- NaLiSe (#129): PET-OMAD-S (machine-learned potential) single-crystal elastic constant C44 21.12 GPa, Voigt-Reuss-Hill Poisson ratio ν_VRH 0.230, longitudinal wave velocity of the polycrystalline aggregate 4.392 km/s, shear sound speed (polycrystalline) 2.600 km/s, Debye temperature derived from elastic moduli 317.3 K
- MgCd3Te4 (R3m): PET-OMAD-S+D3(BJ) (machine-learned potential) E_f -0.39 eV/atom
- YGaAl2N4 (#25): PET-OMat-S (machine-learned potential) incompressibility 155 GPa
- Mg5CdO6 (Amm2), on the lattice of Mg5ZnO6: BLYP+D3(BJ) computed band-gap energy 1.80 eV